compound  symmetry  case  method  result  measured
SrCuSb (11-20)  P6₃/mmc, no. 194  8.9 Å thick layer  GGA-PBE  ionization potential 3.64 eV  -
CaZnHf₂O₄F₄  Cm, no. 8  -  SevenNet-0 (machine-learned potential)  shear modulus (Hill average) 27.35 GPa; Young's modulus (Hill average) 75.42 GPa; highest zone-centre vibration of the computed cell 643.1 cm⁻¹  -
PbO  P4/nmm, no. 129  two-dimensional crystal, number of layers: 4  rVV10  ionization potential 4.36 eV  -
HfZrO₄ (0 1 0)  Pmmn, no. 59  7.2 Å thick layer  GGA-PBE  ionization potential 5.95 eV  -
SrCu2O2  I41/amd  Co substituting for Cu, 12.5% Co  GGA-PBEsol  calculated widest gap near the Fermi level 0.511 eV  undoped SrCu2O2 (tetragonal, I41/amd): optical gap 3.3 eV (direct, approximate)
Ti₃AlN₄  P-43m, no. 215  -  GGA-PBEsol  density 4.079 g/cm³; mean distance to the nearest neighbour 1.935 Å; lattice constant a 4.518 Å; mean distance from Ti to its 4 nearest neighbours 1.972 Å  -
CdSnP2  P3m1  (11-20) surface, 4.1 Å film  PET-OMat-S (machine-learned potential)  surface energy 0.36 J/m2  -
LiSrTiH₆  F-43m, no. 216  tin on the titanium site, sublattice concentration 1/4  GGA-PBEsol  lattice constant a 7.567 Å; mean distance from the doped site to its 6 nearest neighbours 1.857 Å; change in volume per atom 0.016 %  -
InGaS₂  R3m, no. 160  two-dimensional crystal, 1 ML  SevenNet-l3i5+D3(BJ) (machine-learned potential)  cleavage energy 0.27 J/m2  -
LaSi₂TaO₈ (1 0 0)  I-4m2, no. 119  10.3 Å thick layer  GGA-PBE  ionization potential 7.03 eV  -
beta-V₂O₅  -  two-dimensional crystal, 1 ML  PBE+D3(BJ)  cleavage energy 0.36 J/m2  -
Ga₆P₅N  Cm, no. 8  zinc on the gallium site (site 2 of 4), sublattice concentration 1/18  GGA-PBEsol  substitution energy 0.61 eV  -